formula & case & method & remark & result \\
\hline
interstitial B at the metastable form of the coincidence interface of Al-terminated θ-CuAl2(001) with Ta-terminated WC-type TaN(0001) & most stable interstitial site, one solute atom per 1.08 nm², matched at 3:15 surface cells, rotated by 15°, TaN strained by 0.1% and -3.7% & DFT (r2SCAN) & not checked against measurements; an idealized interface, with no sites tried inside the TaN; the clean interface may be only metastable & interstitial segregation energy with respect to bulk CuAl₂ (negative if segregation is exothermic) -0.59 eV \\
interstitial C at the coincidence interface of Al-terminated θ-CuAl2(001) with two sheets of graphene & 1 solute per 1.08 nm², 3:20 surface-cell coincidence, twist 15°, graphene strain 3.5% and -0.4% & r2SCAN+rVV10 & not checked against measurements; an idealized interface, with no sites tried inside the graphene & segregation energy for the energetically preferred site, interstitial solute in bulk CuAl₂ as reference (negative = stable segregation) 0.07 eV \\
interstitial F at the (112)[1-10] symmetric tilt grain boundary in θ-CuAl2 & one solute atom per 0.83 nm² & DFT-PBEsol & not checked against measurements & segregation energy for the energetically preferred site, interstitial solute in bulk CuAl₂ as reference (negative = stable segregation) -0.27 eV \\